| Crystal | Case | Method | Remark | Net Ir growth per cycle (300 °C) [atoms/nm²] | Net Ir growth per cycle (400 °C) [atoms/nm²] |
|---|---|---|---|---|---|
| thermal ALD of Ir on Ir(111) from Ir(acac)(CO)2, then Zn(C2H5)2 | doses: 10 Pa for 2 s then 100 Pa for 10 s, with 5 s purges, acac: acetylacetonate | a mean-field microkinetic model on rev-vdW-DF2 (worse than guessing on published processes) | this model missed its lab check; the model has no sink for the precursor's carbon, so any that stays limits growth; by-products leave only because the model's crowding weakens their binding; unlimited, CVD-like growth from an endless supply of gas, with solid C favoured | 0.63 | 8.9 |